First-principles data

According to r²SCAN, a Pd-for-Si substitution in alpha-quartz SiO2 (space group P3221) (lowest-energy configuration for each charge state) (remark: the spin is unsure; not checked against measurements) has a relaxation volume in charge state 0 of 5.4 Å^3.
According to r²SCAN, a Cl-for-O substitution adjacent to the O vacancy in alpha-Al2O3 (lowest-energy configuration for each charge state) (remark: the pair may not be bound; not checked against measurements) has a relaxation volume at charge +2, Fermi level at the top of the valence band of 13.7 Å^3 and a ΔV_rel (q = +2, E_F = E_C) of 29.6 Å^3.
According to HSE06, an O self-interstitial in InGaZnO4 (space group P2/m) (ordered cation arrangement, most stable geometry at each charge q) (remark: not checked against measurements) has a relaxation volume at charge +1, Fermi level at the top of the valence band of 14.5 Å^3 and a ΔV_rel (q = +1, E_F = E_C) of 18.2 Å^3.
At the r²SCAN level, a substitutional Sn dopant adjacent to a monovacancy in Ta (space group Im-3m) (minimum-energy geometry along the jump path) (remark: a rival form or path lies close; the same calculation in PBEsol missed its lab check) shows a relaxation volume of -5.4 Å^3.
According to r²SCAN, an O self-interstitial in cubic In2O3 (lowest-energy configuration for each charge state) (remark: not checked against measurements) has a relaxation volume at charge +2, Fermi level at the top of the valence band of 11.6 Å^3, a ΔV_rel (q = +2, E_F = E_C) of 22.4 Å^3, a lowest (most negative or least positive) strain derivative of the formation energy among defect orientations, (001) biaxial tension, charge state +2, Fermi level at the valence band maximum of -193 meV/%, a largest (most positive) strain derivative of the formation energy among defect orientations, (001) biaxial tension, charge state +2, Fermi level at the valence band maximum of -49 meV/%, a dE_f/dε for uniaxial stress ∥ [110] (ε > 0 in tension, q = +2, E_F = E_VBM, min. over orientations) of -77 meV/% and a formation energy change per unit tensile strain under [110] uniaxial stress, highest value over orientations, q = +2, E_F at the valence band maximum of 6 meV/%.
At the r²SCAN (VASP) level, C on Si's site at the extrinsic stacking fault on (111) in Si (space group Fd-3m) (charge 0) shows a relaxation volume at a bulk-like site far from the fault plane of -24.7 Å^3.
According to r²SCAN, a Zr-for-Si substitution in CoSi2 (space group Fm-3m) has a defect relaxation volume (192-site supercell) of 13.0 Å^3, a distance from the point-defect atom to the closest cobalt atom of 2.41 Å and a Bader charge of the Zr defect atom of 1.52 e.
According to r²SCAN, Ni on Zr's site in monoclinic ZrO2 (space group P21/c) (in its lowest form at each charge) (remark: not checked against measurements) has a relaxation volume at charge -2, Fermi level at the top of the valence band of 2.1 Å^3 and a ΔV_rel (q = -2, E_F = E_C) of 1.9 Å^3.
According to DD-r²SCAN, an Al-for-Ga substitution adjacent to an interstitial F atom in wurtzite GaN (space group P63mc) (lowest-energy configuration for each charge state) (remark: not checked against measurements) has a relaxation volume at charge -1, Fermi level at the top of the valence band of 6.1 Å^3, a ΔV_rel (q = -1, E_F = E_C) of 0.1 Å^3, a ∂E^f/∂ε_biax, (001) plane, tensile ε > 0, q = -1, E_F = VBM of -84 meV/%, a dE_f/dε for uniaxial stress ∥ [100] (ε > 0 in tension, q = -1, E_F = E_VBM, min. over orientations) of -39 meV/% and a formation energy change per unit tensile strain under [100] uniaxial stress, highest value over orientations, q = -1, E_F at the valence band maximum of -23 meV/%.
According to r²SCAN, a Zn-for-Si substitution in β-Si3N4 (lowest-energy configuration for each charge state) (remark: not checked against measurements) has a relaxation volume in charge state 0 of 8.4 Å^3.
At the r²SCAN level, a Sb-for-Si substitution adjacent to an interstitial F atom in zinc-blende Si0.5Ge0.5 (ordered alloy, ground-state structure in each charge state) (remark: not checked against measurements) shows a relaxation volume in charge state 0 of 19.1 Å^3, a biaxial strain coefficient of the defect formation energy ((001) plane, tensile positive), lowest value over all orientations, charge state 0 of -131 meV/%, a (dE_f/dε_∥)_max over orientations, (001) biaxial strain, tension positive, q = 0 of -130 meV/%, a dE_f/dε for uniaxial stress ∥ [110] (ε > 0 in tension, q = 0, min. over orientations) of -76 meV/% and a dE_f/dε for uniaxial stress ∥ [110] (ε > 0 in tension, q = 0, max. over orientations) of -50 meV/%.
According to HSE06, a N-for-C substitution adjacent to a P-for-Si substitution in 4H-SiC (space group P63mc) (lowest-energy configuration for each charge state) (remark: the pair may not be bound; not checked against measurements) has a relaxation volume at charge +2, Fermi level at the top of the valence band of -4.8 Å^3, a ΔV_rel (q = +2, E_F = E_C) of -4.1 Å^3, a ∂E^f/∂ε_biax, (001) plane, tensile ε > 0, q = +2, E_F = VBM of 52 meV/%, a dE_f/dε for uniaxial stress ∥ [100] (ε > 0 in tension, q = +2, E_F = E_VBM, min. over orientations) of 19 meV/% and a formation energy change per unit tensile strain under [100] uniaxial stress, highest value over orientations, q = +2, E_F at the valence band maximum of 21 meV/%.
At the RPBE level, antisite Si on the Mo sublattice in alpha-MoSi2 (space group I4/mmm) (remark: not checked against measurements) shows a relaxation volume of 4.6 Å^3, a slope of the defect formation energy versus biaxial strain in the (001) plane (tensile positive) of -174 meV/% and a strain coefficient of the formation energy for uniaxial stress along [100], tension positive of -66 meV/%.
According to r²SCAN, an interstitial O atom in RuSi (space group Pm-3m) (O at its preferred site, with 2 Si in its coordination shell) (remark: rough, from a coarse k-mesh) has a relaxation volume of 13.4 Å^3.
According to DD-r²SCAN, a vacancy of C in C (space group Fd-3m) (in its lowest form at each charge) (remark: the spin is unsure) has a relaxation volume in charge state 0 of 1.0 Å^3, a biaxial strain coefficient of the defect formation energy ((001) plane, tensile positive), lowest value over all orientations, charge state 0 of -120 meV/%, a (dE_f/dε_∥)_max over orientations, (001) biaxial strain, tension positive, q = 0 of -16 meV/%, a dE_f/dε for uniaxial stress ∥ [110] (ε > 0 in tension, q = 0, min. over orientations) of -59 meV/% and a dE_f/dε for uniaxial stress ∥ [110] (ε > 0 in tension, q = 0, max. over orientations) of -8 meV/%.
According to PBEsol, a substitutional Sc dopant in Co (space group Fm-3m) (remark: the same calculation in RPBE missed its lab check) has a relaxation volume of 6.9 Å^3, a slope of the defect formation energy versus biaxial strain in the (111) plane (tensile positive) of -150 meV/% and a strain coefficient of the formation energy for uniaxial stress along [100], tension positive of -28 meV/%.
At the PBEsol level, Si on Ti's site in alpha-Ti (space group P63/mmc) (remark: this method missed its lab check) shows a relaxation volume of -6.5 Å^3, a slope of the defect formation energy versus biaxial strain in the (001) plane (tensile positive) of 55 meV/% and a strain coefficient of the formation energy for uniaxial stress along [100], tension positive of 16 meV/%.
At the HSE06 level, Si on Ga's site next to a vacancy of Ga in zinc-blende GaAs (space group F-43m) (in the lowest form on its migration path) (remark: the same calculation in r2SCAN missed its lab check) shows a relaxation volume at charge -2, Fermi level at the top of the valence band of -19.3 Å^3 and a ΔV_rel (q = -2, E_F = E_C) of -56.8 Å^3.
According to r²SCAN, a Nb-for-Hf substitution adjacent to the Hf vacancy in baddeleyite-type HfO2 (minimum-energy geometry along the jump path) (remark: a rival form or path lies close; not checked against measurements) has a relaxation volume at charge -3, Fermi level at the top of the valence band of 5.5 Å^3 and a ΔV_rel (q = -3, E_F = E_C) of 2.9 Å^3.
According to HSEsol, a Bi-for-Zn substitution in wurtzite ZnO (space group P63mc) (lowest-energy configuration for each charge state) (remark: not checked against measurements) has a relaxation volume at charge +3, Fermi level at the top of the valence band of 22.2 Å^3, a ΔV_rel (q = +3, E_F = E_C) of 29.2 Å^3, a ∂E^f/∂ε_biax, (001) plane, tensile ε > 0, q = +3, E_F = VBM of -316 meV/% and a strain derivative of the defect formation energy under uniaxial tension along [100], charge state +3, Fermi level at the VBM of -87 meV/%.
At the DD-r²SCAN level, interstitial H in Cu2O (space group Pn-3m) (in the lowest form on its migration path) (remark: not checked against measurements) shows a relaxation volume at charge +1, Fermi level at the top of the valence band of 1.0 Å^3 and a ΔV_rel (q = +1, E_F = E_C) of 4.4 Å^3.
At the PBEsol level, a substitutional Pd dopant adjacent to a monovacancy in Al (space group Fm-3m) (minimum-energy geometry along the jump path) (remark: a rival form or path lies close; this method missed its lab check) shows a relaxation volume of -10.7 Å^3.
At the r²SCAN level, an interstitial H atom adjacent to an interstitial H atom in beta-Ga2O3 (space group C2/m) (lowest-energy configuration for each charge state) (remark: not checked against measurements) shows a relaxation volume in charge state 0 of 7.0 Å^3, a dE_f/dε for biaxial strain in the (001) plane, tension positive, q = 0 of -130 meV/% and a strain derivative of the defect formation energy under uniaxial tension along [100], charge state 0 of -57 meV/%.
According to HSE06, a Zr-for-Al substitution in wurtzite AlN (space group P63mc) (lowest-energy configuration for each charge state) (remark: not checked against measurements) has a relaxation volume in charge state 0 of 9.5 Å^3, a dE_f/dε for biaxial strain in the (001) plane, tension positive, q = 0 of -266 meV/%, a dE_f/dε for uniaxial stress ∥ [100] (ε > 0 in tension, q = 0, min. over orientations) of -116 meV/% and a dE_f/dε for uniaxial stress ∥ [100] (ε > 0 in tension, q = 0, max. over orientations) of -84 meV/%.
At the HSE06 level, interstitial Na in MgO (space group Fm-3m) (in the lowest form on its migration path) (remark: a rival form or path lies close; not checked against measurements) shows a relaxation volume at charge +1, Fermi level at the top of the valence band of 20.3 Å^3 and a ΔV_rel (q = +1, E_F = E_C) of 30.6 Å^3.
According to HSE06, a Sb-for-La substitution in hexagonal La2O3 (lowest-energy configuration for each charge state) (remark: not checked against measurements) has a relaxation volume at charge -2, Fermi level at the top of the valence band of 20.2 Å^3, a ΔV_rel (q = -2, E_F = E_C) of 18.5 Å^3, a ∂E^f/∂ε_biax, (001) plane, tensile ε > 0, q = -2, E_F = VBM of -261 meV/%, a dE_f/dε for uniaxial stress ∥ [100] (ε > 0 in tension, q = -2, E_F = E_VBM, min. over orientations) of -100 meV/% and a formation energy change per unit tensile strain under [100] uniaxial stress, highest value over orientations, q = -2, E_F at the valence band maximum of -11 meV/%.
At the r²SCAN level, a substitutional Cu dopant in face-centered cubic Au (remark: the same calculation in PBEsol missed its lab check) shows a relaxation volume of -5.1 Å^3, a slope of the defect formation energy versus biaxial strain in the (111) plane (tensile positive) of 26 meV/% and a strain coefficient of the formation energy for uniaxial stress along [100], tension positive of 3 meV/%.
At the r²SCAN level, an interstitial N atom in TiAl (space group P4/mmm) (most stable position, N coordination: 2 Al + 4 Ti) (remark: run without spin, though r2SCAN would give the crystal moments; rough, from a coarse k-mesh) shows a relaxation volume of 3.3 Å^3.
According to PBEsol, Hf on Ru's site in B2 RuAl (space group Pm-3m) (remark: not checked against measurements) has a relaxation volume of 9.4 Å^3, a slope of the defect formation energy versus biaxial strain in the (001) plane (tensile positive) of -135 meV/% and a strain coefficient of the formation energy for uniaxial stress along [100], tension positive of -46 meV/%.
According to HSE06, a N-for-O substitution adjacent to the O vacancy in cubic Y2O3 (space group Ia-3) (lowest-energy configuration for each charge state) (remark: not checked against measurements) has a relaxation volume at charge +1, Fermi level at the top of the valence band of 4.3 Å^3, a ΔV_rel (q = +1, E_F = E_C) of 9.0 Å^3, a lowest (most negative or least positive) strain derivative of the formation energy among defect orientations, (001) biaxial tension, charge state +1, Fermi level at the valence band maximum of -60 meV/%, a largest (most positive) strain derivative of the formation energy among defect orientations, (001) biaxial tension, charge state +1, Fermi level at the valence band maximum of -6 meV/%, a dE_f/dε for uniaxial stress ∥ [110] (ε > 0 in tension, q = +1, E_F = E_VBM, min. over orientations) of -44 meV/% and a formation energy change per unit tensile strain under [110] uniaxial stress, highest value over orientations, q = +1, E_F at the valence band maximum of 29 meV/%.
At the RPBE level, a vanadium-for-Ti substitution in rock-salt TiC (remark: not checked against measurements) shows a relaxation volume of -2.9 Å^3, a slope of the defect formation energy versus biaxial strain in the (001) plane (tensile positive) of 64 meV/% and a strain coefficient of the formation energy for uniaxial stress along [100], tension positive of 26 meV/%.
According to r²SCAN, antisite O on the N sublattice adjacent to the Si vacancy in sinoite (Si2N2O) (lowest-energy configuration for each charge state) (remark: not checked against measurements) has a relaxation volume in charge state 0 of -11.5 Å^3.